Calculated properties

B-Ta2O5, Cu(Ta), substitution level 1/12 / PET-OMAD-S+D3(BJ) (machine-learned potential) / ΔE_sub 12.3 eV
PtNi3O6 (R3, rhombohedral), Au(Ni) (site 3 of 3), substitution level 1/12 / r2SCAN+rVV10 / ΔE_sub 4.0 eV
GaAl2P3 (P3m1), Ge substituting for Ga (site 2 of 2), 1 in 8 / r2SCAN+D3(BJ) / ΔE_sub 1.8 eV
RuAl2 (I4/mmm, tetragonal), Ag(Al), substitution level 1/18 / GGA-PBEsol (remark: doubtful) / ΔE_sub 1.8 eV